Calculated properties

Q: What does r²SCAN give for Al₇O₉N (No. 12)?
A: The volume is 9.8 Å³/atom.

Q: What does r²SCAN+rVV10 give for Mg₃VS₄ (No. 166)?
A: The formation energy is -1.59 eV/atom.

Task: estimate the HSE06 result for Cs₃Na₂GeAs₃ (No. 12).
Answer: computed least direct gap 1.53 eV and computed band gap with spin-orbit coupling 1.35 eV

Task: estimate the PBEsol result for ScHf₄Te₄ (No. 87).
Answer: volume 23.6 Å³/atom

Q: What does r²SCAN+rVV10 give for Pr2VO4(AsO4) (I-4m2)?
A: The formation energy is -2.94 eV/atom.

Task: estimate the r²SCAN result for CuZnSc₂GaO₆ (No. 11).
Answer: bulk modulus 159 GPa

Task: estimate the r²SCAN result for a neutral O vacancy in Li2BeO2 (Ibam).
Answer: change of the net moment by a vacancy 0.00 μB

Q: What does r²SCAN give for Y₃ZnPO₃F₂ (No. 166)?
A: The shear modulus is 66 GPa and the Young's modulus is 168 GPa.

Task: estimate the r²SCAN result for Rh₂Ti₂V₂N₃(0001) surface (No. 164) (slab: large).
Answer: adsorption energy of H2O by r2SCAN -0.39 eV, adsorption energy of NH3 by r2SCAN -0.70 eV and adsorption energy of H2O less that of NH3 by r2SCAN 0.31 eV

Task: estimate the r²SCAN+rVV10 result for LiCa₂IBr₂ClF(001) surface (No. 2).
Answer: ionization potential 7.57 eV

Task: estimate the r²SCAN+rVV10 result for GeSi₅C₆ (No. 156).
Answer: density 3.74 g/cm³, energy above competing phases 65 meV/atom and cohesive energy 6.40 eV/atom

Q: What does r²SCAN give for Ca₃Zr₄O₄ (No. 164)?
A: The formation energy is -2.24 eV/atom.

Q: What does HSE06, as a correction to r²SCAN+rVV10 give for Cd(OH)F(100) surface (No. 62)?
A: The ionisation energy by HSE06 is 7.69 eV and the electron affinity by HSE06 at the most stable face is 3.94 eV.

Task: estimate the r²SCAN result for Hf₁₁Al₃B₁₆ (No. 187).
Answer: magnetic moment 0.00 μB/atom

Q: What does PBEsol give for the (001) surface of Li4RhH4 (I4/m)?
A: The surface energy is 0.72 J/m2.

Q: What does r²SCAN+rVV10 give for Cs₂GaReN₄(301) surface (No. 82) (remark: perhaps lowered by a distortion)?
A: The surface energy is 0.82 J/m2.

Experiment gives Ge (diamond cubic, Fd-3m) a density of 5.323 g/cm³ (293 K). Experiment gives Ge (diamond structure, Fd-3m) a cohesive energy of 3.85 eV per atom (single crystal).
Q: What does r²SCAN+rVV10 give for Ge (I-43m)?
A: The density is 4.87 g/cm³, the energy above competing phases is 113 meV/atom and the cohesive energy is 3.95 eV/atom.

Q: What does r²SCAN give for TiGeAs(001) surface (No. 129)?
A: The surface energy is 0.87 J/m2.

Task: estimate the r²SCAN result for BeGeAs₂ (No. 29).
Answer: formation energy -0.24 eV/atom

Task: estimate the r²SCAN result for ordered Mn₂Ga₀.₅Al₂.₅ (No. 12).
Answer: formation energy -0.21 eV/atom

Task: estimate the a learned potential, on slabs that it relaxed and DFT didn't result for Nd₂MgPd₂ (No. 127) (face: (0 0 1)).
Answer: mean surface energy of the equilibrium shape, from slabs that a learned potential relaxed and DFT didn't 1.22 J/m², share of the equilibrium shape on its main form of face, from slabs that a learned potential relaxed and DFT didn't 35 %, flatness of the equilibrium shape, from slabs that a learned potential relaxed and DFT didn't 1, elongation of the equilibrium shape, from slabs that a learned potential relaxed and DFT didn't 1.02, sphericity of the equilibrium shape, from slabs that a learned potential relaxed and DFT didn't 0.96 and share of the equilibrium shape on {001}, from slabs that a learned potential relaxed and DFT didn't 2 %

Task: estimate the r²SCAN result for Ag₂BiCuAl₄O₁₂ (No. 2).
Answer: formation energy -1.82 eV/atom

Q: What does r²SCAN give for the (0001) surface of NdMgAlGeTe2 (R-3m)?
A: The surface energy is 0.04 J/m2.

Q: What does r²SCAN give for α-NaFeO2-type KBiSe₂?
A: The density is 5.51 g/cm³, the energy above competing phases is -59 meV/atom and the cohesive energy is 2.97 eV/atom.

Q: What does r²SCAN give for Al2O2(TeO3) (P-1)?
A: The magnetic moment is 0.00 μB/atom.

Q: What does r²SCAN give for Pa2Ni8CuSi (Pmmm)?
A: The density is 10.68 g/cm³, the energy above competing phases is 21 meV/atom, the cohesive energy is 5.33 eV/atom and the states at Fermi level is 0.62 per eV per atom.

Task: estimate the r²SCAN result for Ir₂FeGa(211) surface (No. 225).
Answer: work function 4.64 eV

Task: estimate the r²SCAN+U result for GeMoO4 (P2/c).
Answer: formation energy -1.94 eV/atom

Q: What does r²SCAN give for CuMgBeAlS₄ (No. 7)?
A: The electronic permittivity behind the polarons is 5.10, the static permittivity behind the polarons is 7.5 and the mean energy of the longitudinal polar phonons is 58 meV.

Q: What does r²SCAN give for a neutral O vacancy in Ba7LaMnNb15O48 (P1) (O-rich)?
A: The formation energy is 2.73 eV.

Q: What does r²SCAN give for ThCr2Si2-type BaRu₂As₂ (No. 139)?
A: The density is 7.56 g/cm³, the cohesive energy is 4.89 eV/atom and the states at Fermi level is 0.338 per eV per atom.

In experiments on RuO2 (P42/mnm), the formation enthalpy is -72.8 kcal/mol (298 K).
Q: What does r²SCAN give for RuO₂ (No. 60)?
A: The formation energy is -1.14 eV/atom.